Simulation summary

Formula; Space group; System; Theory; Density of states within about 0.4 eV of the Fermi energy [states/eV per atom]
Cu3O; P-31m; -; PBEsol; 0.276
BaRh2GaAs; I4mm, tetragonal; Al dopant on a Ga site, on 1 of 5 sublattice sites; MS0; 0.296